Pb4SSe2Te in P4/mmm by MACE-MPA-0 (machine-learned potential) → frequency of the lowest Γ-point optical mode (negative values denote imaginary frequencies) -65.87 cm-1
C4H5NO4Se in P-1 by rVV10 → frequency of the lowest Γ-point optical mode (negative values denote imaginary frequencies) 55.01 cm-1
Ti8LiPdZn2 in I4/mmm by DFT (PBEsol) → frequency of the lowest Γ-point optical mode (negative values denote imaginary frequencies) 67.67 cm-1
Ta3CrAl2C2 in P3m1 by HISS → frequency of the lowest Γ-point optical mode (negative values denote imaginary frequencies) 76.28 cm-1
Hf3Ga3Al2 in Pmmm by PET-OMAD-S (machine-learned potential) → frequency of the lowest Γ-point optical mode (negative values denote imaginary frequencies) 82.79 cm-1
Zn4Cu3 in I4/mmm by PET-MAD-S 1.6 (machine-learned potential) → frequency of the lowest Γ-point optical mode (negative values denote imaginary frequencies) 86.66 cm-1
MnCu4S5 in I-4 by MACE-MPA-0 (machine-learned potential) → frequency of the lowest Γ-point optical mode (negative values denote imaginary frequencies) 75.58 cm-1
ScLu2TaO7 in Cmcm by MACE-MPA-0 (machine-learned potential) → frequency of the lowest Γ-point optical mode (negative values denote imaginary frequencies) -198.6 cm-1
YRu in P63/mmc by DFT (PBEsol) → frequency of the lowest Γ-point optical mode (negative values denote imaginary frequencies) 85.00 cm-1
mercury thioindate in I-4 by PBEsol+D3 → frequency of the lowest Γ-point optical mode (negative values denote imaginary frequencies) 59.13 cm-1
Zn2GaMg in Pmma by MACE-MPA-0 (machine-learned potential) → frequency of the lowest Γ-point optical mode (negative values denote imaginary frequencies) 61.13 cm-1
C18H14O2S2 in P-1, at 4 GPa by r2SCAN+D3(BJ) → frequency of the lowest Γ-point optical mode (negative values denote imaginary frequencies) 74.13 cm-1